{"compound": "α-Al2O3", "system": "Cl substitutional on O adjacent to an Y substitutional on Al, charge +2, spin 1/2, about C1 symmetry, nucleus: O with 3 Al at 1.87 to 2.00 Å, with the most spin", "method": "DD-PBE0 on HSE06 geometries", "¹⁷O Fermi contact term [MHz]": -51.8, "¹⁷O anisotropic HFCC A_aniso (A∥ = A_iso + 2A_aniso) [MHz]": -115, "e²qQ/h for ¹⁷O [MHz]": -12.3, "local spin population from Voronoi analysis [electrons]": 0.715}
{"compound": "rutile TiO2", "space_group": "P4_2/mnm", "system": "Zn substitutional on Ti, charge -1, spin 1/2, about Cs symmetry, nucleus: O with 3 Ti at 1.91 to 2.04 Å, 2.77 Å from the atom with the most spin, mean of 2 alike", "method": "DD-PBE0 on HSE06 geometries", "remark": "this charge is never the stable one", "¹⁷O Fermi contact term [MHz]": -2.89, "¹⁷O anisotropic HFCC A_aniso (A∥ = A_iso + 2A_aniso) [MHz]": -4.08, "e²qQ/h for ¹⁷O [MHz]": 1.52, "local spin population from Voronoi analysis [electrons]": 0.022}
{"compound": "beta-Ga2O3", "space_group": "C2/m", "system": "F on O's site next to Mg on Ga's site, charge +1, spin 1/2, on the O site with 3 Ga at a mean 1.91 Å and the Ga site with 6 O at a mean 2.00 Å, about C1 symmetry, nucleus: O with 2 Ga at 1.82 Å and 1 Mg at 1.96 Å, 2.84 Å from the atom with the most spin", "method": "HSE", "¹⁷O Fermi contact term [MHz]": -5.96, "¹⁷O anisotropic HFCC A_aniso (A∥ = A_iso + 2A_aniso) [MHz]": -5.64, "e²qQ/h for ¹⁷O [MHz]": 5.55, "asymmetry parameter η": 0.54, "local spin population from Voronoi analysis [electrons]": 0.030, "s-orbital spin population in the atom's PAW sphere [electrons]": 0.001}
{"compound": "A-La2O3", "system": "Sr substitutional on La adjacent to a H interstitial, charge -1, spin 1/2, about Cs symmetry, nucleus: O with 3 La at 2.32 to 2.34 Å, 1 H at 2.47 Å and 1 Sr at 2.58 Å, 2.47 Å from the atom with the most spin", "method": "DD-PBE0 on HSE06 geometries", "remark": "this charge is never the stable one", "¹⁷O Fermi contact term [MHz]": -11.7, "¹⁷O anisotropic HFCC A_aniso (A∥ = A_iso + 2A_aniso) [MHz]": -10.2, "e²qQ/h for ¹⁷O [MHz]": -0.75, "local spin population from Voronoi analysis [electrons]": 0.057}
{"compound": "HfZrO4", "space_group": "Pc", "system": "Mg on Hf's site next to Sr on Hf's site, polar orthorhombic phase, Hf and Zr in alternate (001) planes, charge -1, spin 1/2, about C1 symmetry, nucleus: O with 1 O at 1.33 Å, 1 Mg at 2.04 Å, 1 Sr at 2.42 Å and 1 Zr at 2.50 Å, 1.33 Å from the atom with the most spin", "method": "DD-PBE0 on HSE06 geometries", "remark": "this charge is never the stable one", "¹⁷O Fermi contact term [MHz]": -37.3, "¹⁷O anisotropic HFCC A_aniso (A∥ = A_iso + 2A_aniso) [MHz]": -80.1, "local spin population from Voronoi analysis [electrons]": 0.437}
{"compound": "HfO2", "space_group": "Pca21", "system": "Zr on Hf's site next to Zr on Hf's site, charge -1, spin 1/2, about C1 symmetry, nucleus: O with 1 Hf at 2.03 Å and 2 Zr at 2.08 to 2.12 Å, 2.12 Å from the atom with the most spin", "method": "r2SCAN on HSE06 geometries", "remark": "the electron may be partly the host's own; in a test radical the isotropic part was over 25% off the all-electron value", "¹⁷O Fermi contact term [MHz]": 1.87, "¹⁷O anisotropic HFCC A_aniso (A∥ = A_iso + 2A_aniso) [MHz]": -1.66}
{"compound": "hafnon (HfSiO4)", "system": "La substitutional on Hf adjacent to antisite Si on the Hf sublattice, charge -2, spin 1/2, about C1 symmetry, nucleus: O with 1 Si at 1.63 Å and 1 Hf at 2.09 Å, 2.2 Å from the atom with the most spin", "method": "HSE", "¹⁷O Fermi contact term [MHz]": -43.5, "¹⁷O anisotropic HFCC A_aniso (A∥ = A_iso + 2A_aniso) [MHz]": -8.31, "local spin population from Voronoi analysis [electrons]": 0.056, "s-orbital spin population in the atom's PAW sphere [electrons]": 0.005, "l = 1 component of the spin population in the atom's PAW sphere [electrons]": 0.038}
{"compound": "α-quartz SiO2", "space_group": "P3221", "system": "N on O's site next to Zr on Si's site, charge +2, spin 1/2, about C1 symmetry, nucleus: O with 2 Si at 1.58 to 1.61 Å, 3.45 Å from the atom with the most spin", "method": "r2SCAN on HSE06 geometries", "remark": "in a test radical the isotropic part was over 25% off the all-electron value", "¹⁷O Fermi contact term [MHz]": -2.77, "¹⁷O anisotropic HFCC A_aniso (A∥ = A_iso + 2A_aniso) [MHz]": -3.03}
{"compound": "cubic Y2O3", "system": "Ni substitutional on Y, charge -1, spin 1, on the Y site with 6 O at a mean 2.28 Å, about S6 symmetry, nucleus: O with 3 Y at 2.22 to 2.29 Å and 1 Ni at 2.24 Å, 2.24 Å from the atom with the most spin, mean of 6 alike", "method": "HSE", "¹⁷O Fermi contact term [MHz]": -13.3, "¹⁷O anisotropic HFCC A_aniso (A∥ = A_iso + 2A_aniso) [MHz]": -3.69, "e²qQ/h for ¹⁷O [MHz]": -2.37, "asymmetry parameter η": 0.06, "local spin population from Voronoi analysis [electrons]": 0.035, "s-orbital spin population in the atom's PAW sphere [electrons]": 0.003}
{"compound": "monoclinic ZrO2", "system": "Ti substitutional on Zr adjacent to an O vacancy, charge 0, spin 1, on the O site with 3 Zr at a mean 2.09 Å, about C1 symmetry, nucleus: O with 4 Zr at 2.10 to 2.28 Å, 4.92 Å from the atom with the most spin", "method": "DD-PBE0 on HSE06 geometries", "¹⁷O Fermi contact term [MHz]": -2.85, "¹⁷O anisotropic HFCC A_aniso (A∥ = A_iso + 2A_aniso) [MHz]": -0.59, "local spin population from Voronoi analysis [electrons]": 0.008}
{"compound": "antiferrodistortive SrTiO3", "system": "Os substitutional on Ti, charge +3, spin 1/2, about C1 symmetry, nucleus: O with 1 Os at 1.89 Å, 1 Ti at 2.12 Å and 2 Sr at 2.76 to 2.82 Å, 1.89 Å from the atom with the most spin, mean of 2 alike", "method": "PBEsol on HSE06 geometries", "remark": "some of the distortion may be the host's own", "¹⁷O Fermi contact term [MHz]": -1.25, "¹⁷O anisotropic HFCC A_aniso (A∥ = A_iso + 2A_aniso) [MHz]": -13.7, "e²qQ/h for ¹⁷O [MHz]": -2.96, "local spin population from Voronoi analysis [electrons]": 0.096}
{"compound": "bixbyite In2O3", "space_group": "Ia-3", "system": "N on O's site next to Zn on In's site, charge +2, spin 1, on the In site with 6 O at a mean 2.19 Å, about C1 symmetry, nucleus: O with 4 In at 2.15 to 2.24 Å, 2.98 Å from the atom with the most spin", "method": "HSE", "¹⁷O Fermi contact term [MHz]": -3.75, "¹⁷O anisotropic HFCC A_aniso (A∥ = A_iso + 2A_aniso) [MHz]": -1.73, "e²qQ/h for ¹⁷O [MHz]": -1.22, "asymmetry parameter η": 0.15, "local spin population from Voronoi analysis [electrons]": 0.024, "s-orbital spin population in the atom's PAW sphere [electrons]": 0.001}